First-principles data

## CaB$_3$O$_5$(OH) (Pna2$_1$, #33)
r²SCAN results
bulk elastic modulus: 105 GPa

## PaGeTe (I4/mmm, #139)
r²SCAN+rVV10 results
bulk elastic modulus: 89 GPa

## Li2Ti3Pd2AuIn3 (I-4m2)
r²SCAN results
bulk elastic modulus: 115 GPa

## NaCaTiV3Co4Sb6 (Pm)
r²SCAN results
bulk elastic modulus: 84 GPa

## Ba2Se7O16 (P1)
r²SCAN results
bulk elastic modulus: 13 GPa

## LaAgOTe (R-3m)
r²SCAN results
bulk elastic modulus: 71 GPa

## SrScSi (P4/nmm, #129)
GGA-PBEsol results
bulk elastic modulus: 46 GPa

## In$_3$O$_3$N (R3m, #160)
r²SCAN results
bulk elastic modulus: 154 GPa

## Tc$_3$N (P-3m1, #164)
r²SCAN results
bulk elastic modulus: 348 GPa

## RuSiSe (Pmn2$_1$, #31)
r²SCAN+rVV10 results
bulk elastic modulus: 156 GPa

## BaLaZnTl (F-43m)
r²SCAN results
bulk elastic modulus: 36 GPa

## Cu$_2$MoO$_4$ (P-1, #2)
r²SCAN+U results
bulk elastic modulus: 56 GPa

## Li4Al3NbO8 (P63/mmc)
r²SCAN results
bulk elastic modulus: 156 GPa

## SrPd$_2$Al$_2$ (P4/nmm, #129)
r²SCAN results
bulk elastic modulus: 86 GPa

## Si$_7$P$_9$H$_3$ (P3, #143)
r²SCAN results
bulk elastic modulus: 24 GPa

## Nb$_3$W (Cmme, #67)
r²SCAN results
bulk elastic modulus: 201 GPa

## SrY$_2$B$_{15}$H$_2$ (I4/mmm, #139)
r²SCAN results
bulk elastic modulus: 125 GPa

## FeAuO$_2$ (P6$_3$/mmc, #194)
r²SCAN+U results
bulk elastic modulus: 165 GPa

## CaPtSi (P2$_1$3, #198)
r²SCAN results
bulk elastic modulus: 92 GPa

## Ca$_3$YCuSi$_7$ (P-6m2, #187)
r²SCAN results
bulk elastic modulus: 76 GPa

## LaB$_2$C$_2$ (P4/mbm, #127)
r²SCAN results
bulk elastic modulus: 169 GPa

## Na$_2$Zn$_{17}$ (R-3m, #166)
GGA-PBEsol results
bulk elastic modulus: 71 GPa

## Sc$_4$AsSe$_3$ (P-3m1, #164)
GGA-PBEsol results
bulk elastic modulus: 91 GPa

## Ag$_2$In$_2$Te$_3$Se (C2, #5)
r²SCAN results
bulk elastic modulus: 43 GPa

## ZrTaSiBO8 (I-4m2)
r²SCAN results
bulk elastic modulus: 262 GPa

## Fe$_5$Ga (Cmmm, #65)
r²SCAN results
bulk elastic modulus: 150 GPa

## Be4Te3S (I-42m)
r²SCAN+rVV10 results
bulk elastic modulus: 68 GPa

## yttrium oxyfluoride (P2/c, #13)
r²SCAN results
bulk elastic modulus: 125 GPa

## RbTcN$_2$ (Cmce, #64)
r²SCAN results
bulk elastic modulus: 44 GPa

## Sc2Os3Si (P63/mmc)
r²SCAN results
bulk elastic modulus: 216 GPa

## FeRhO$_3$ (C2/m, #12)
r²SCAN+U results
bulk elastic modulus: 167 GPa

## CaHf$_4$TiCo$_4$PtSb$_6$ (P3m1, #156)
r²SCAN results
bulk elastic modulus: 116 GPa